compound  space group  case  theory  walk-off of the best phase-matched direction at 1064 nm [degrees]  birefringence at 1064 nm  shortest phase-matched harmonic [nm]
triclinic Cd2B5O9I·H2O  P1, No. 1  wavelength: 1064  crystal optics for second-harmonic generation (r2SCAN's bands, shifted to HSE06's gap)  1.1  0.042  443